formula & space group & theory & remark & ΔHf [eV atom⁻¹] \\
\hline
Ba2AuSbS4 & Pmmm, #47 & LAK & doubtful: it includes the strain energy of another functional's geometry & -1.1 \\
NbMoCu3Al3 & Pm, #6 & PET-MAD-S 1.6 (machine-learned potential) & - & 0.0 \\
WMoO6 & P4/nmm & PBE & doubtful: it includes the strain energy of another functional's geometry & -2.0 \\
PbHg5S6 & Pm, #6 & SevenNet-l3i5+D3(BJ) (machine-learned potential) & - & -0.2 \\